DFT results

- rhombohedral B2NP (space group R3m, no. 160), (11-20) face, 5.8 Å film: r2SCAN meta-GGA surface energy -0.06 J/m2
- tetragonal Cu9NiPt2 (space group P4/mmm, no. 123): MACE-MPA-0 (machine-learned potential) elastic stiffness c44 91.32 GPa, Poisson's ratio (Hill) 0.331